1. reaction ring-C6* → chain-C6* on Al-terminated γ-TiAl(110), chain-C6: a chain of bare carbon atoms, ring-C6: a ring of bare carbon atoms: optB88-vdW//rev-vdW-DF2 (remark: the same calculation in rev-vdW-DF2 missed its lab check; the surface itself rearranges) activation energy from the adsorbed reactant 0.49 eV
2. formation of MoN* and OH* from Mo(OH)N* on the Mo/N-terminated (001) facet of β-phase Mo$_2$N: rev-vdW-DF2 (remark: this method missed its lab check) activation energy from the adsorbed reactant 1.30 eV
3. the reaction CH3CH2CHCH2* → CH3CHCHCH2* + H* on Mo(110): RPBE//rev-vdW-DF2 activation energy from the adsorbed reactant 0.43 eV, E$_a$,app (from the gas-phase reactant) -0.21 eV
4. BBB(ads) → B2(ads) + B(ads) on the Ru(10$\bar{1}$5) surface: r2SCAN+rVV10//rev-vdW-DF2 (remark: the same calculation in rev-vdW-DF2 missed its lab check) activation energy from the adsorbed reactant 0.58 eV